crystal; case; theory; remark; E_TS − E_IS, with the reactants adsorbed separately as the initial state [eV]
BH3* + Cl* → BH2* + HCl* on Mo(110) (5.3 Cl/nm² precoverage); 1.12 nm² cell; r2SCAN+rVV10//rev-vdW-DF2; "the same calculation in rev-vdW-DF2 missed its lab check on clean surfaces' barriers; the layer rearranges into a higher form than its reference, and a lower one may exist"; 2.11
the reaction Ru(acac)* + H* → Ru* + Hacac* on Ru(0001); Hacac: acetylacetone (enol), acac: acetylacetonate; RPBE//rev-vdW-DF2; -; 2.42